Ti5Mo in #2
functional: r²SCAN
CIE 1976 lightness: 79
CIE a*: 1
CIELAB b* (+ yellow, − blue): 2
chroma in the CIE L*a*b* colour space: 2

HfZrIn2 in #65
functional: r²SCAN
CIE 1976 lightness: 74
CIE a*: 1
CIELAB b* (+ yellow, − blue): 2
chroma in the CIE L*a*b* colour space: 2

Sc5Cu2Sb in #140
functional: r²SCAN
CIE 1976 lightness: 72
CIE a*: 1
CIELAB b* (+ yellow, − blue): 11
chroma in the CIE L*a*b* colour space: 11

BaScF6 in #166
functional: r²SCAN
CIE 1976 lightness: 14
CIE a*: 1
CIELAB b* (+ yellow, − blue): -6
chroma in the CIE L*a*b* colour space: 6

Y2Pd6Sn in #164
functional: r²SCAN
CIE 1976 lightness: 80
CIE a*: -2
CIELAB b* (+ yellow, − blue): 4
chroma in the CIE L*a*b* colour space: 5

CaLaMgGa in F-43m
functional: r²SCAN
CIE 1976 lightness: 85
CIE a*: -5
CIELAB b* (+ yellow, − blue): -2
chroma in the CIE L*a*b* colour space: 5

SrY3Se4 in Cmmm
functional: r2SCAN+rVV10
CIE 1976 lightness: 66
CIE a*: 19
CIELAB b* (+ yellow, − blue): 64
chroma in the CIE L*a*b* colour space: 67

Sc2TiRh3 in #123
functional: r²SCAN
CIE 1976 lightness: 70
CIE a*: 8
CIELAB b* (+ yellow, − blue): 0.00
chroma in the CIE L*a*b* colour space: 8

Ti2NbIn in #63
functional: r²SCAN
CIE 1976 lightness: 78
CIE a*: -2
CIELAB b* (+ yellow, − blue): 3
chroma in the CIE L*a*b* colour space: 3

Rh5Al2As in Pbam
functional: r²SCAN
CIE 1976 lightness: 81
CIE a*: -1
CIELAB b* (+ yellow, − blue): 1
chroma in the CIE L*a*b* colour space: 2

YScRuPt in #99
functional: r²SCAN
CIE 1976 lightness: 77
CIE a*: 3
CIELAB b* (+ yellow, − blue): 10
chroma in the CIE L*a*b* colour space: 10

Sr4As3 in #220
functional: r2SCAN+rVV10
CIE 1976 lightness: 53
CIE a*: 0.00
CIELAB b* (+ yellow, − blue): -20
chroma in the CIE L*a*b* colour space: 20